Within r2SCAN meta-GGA, L21 Ni2MnIn is found to have a calculated band-gap energy of 0.00 eV.

Within r2SCAN meta-GGA, AuSnSb in #198 is found to have a flat-surface absorptance averaged over the solar spectrum of 34 %, a quasi-static Q_LSPR (−ε1/ε2) at 633 nm of 0.12, an optical reflectivity at a wavelength of 633 nm of 66 %, a luminous transmittance in daylight (10 nm film) of 11 %, an absolute reflectance anisotropy between polarizations at 633 nm of 0 points and an average interband ε2 from 800 to 2500 nm of 50.5.

orthorhombic germanium(IV) sulfide in #43 was studied in at 0 K, r²SCAN+rVV10, where its largest clamped electro-optic coefficient equals 4.27 pm/V, its maximum clamped electro-optic figure of merit n³r equals 43.1 pm/V and its max. n³r^S/ε (ε parallel to the field) equals 6.78 pm/V.

MnPdAs in F-43m was studied in GGA-PBE, where its ΔEf equals -0.17 eV per atom.

Within r2SCAN meta-GGA, SrPbAlNbO6 in #129 is found to have a magnetic moment per atom of 0.00 μ_B/atom.

Within GGA-PBEsol, La3Al in #221 is found to have a ρ of 6.32 g/cm³ and a Fermi-level density of states of 1.35 per eV per atom. Measurements on it find a density of 5.576 g/cm³ (cubic, X-ray density).

CaPbBr4 in P21/c was studied in r2SCAN meta-GGA, where its electron density-of-states effective mass equals 0.56 m_0, its minimum directional electron effective mass equals 0.28 m_0, its m*e along the heaviest axis equals 1.72 m_0, its energy of the next band above the CBM at the same k-point, relative to the CBM equals 0.62 eV, its hole DOS mass equals 0.83 m_0 and its minimum eigenvalue of the hole effective-mass tensor equals 0.69 m_0.

Within HSE06 with spin-orbit coupling, In3Se3Cl in #156 is found to have a fraction of the CBM spin texture along a single axis (HSE06) of 50 %, a HSE06 spin-splitting energy ΔE at the CBM of 0.000 meV, a HSE06+SOC band gap of 1.18 eV, a VB-edge spin splitting Δv from HSE06 of 40 meV, a HSE06 conduction-band-edge Rashba constant of 0.12 eV Å and a HSE06-calculated overall uniaxial share of spin polarisation at the conduction band edge of 50 %.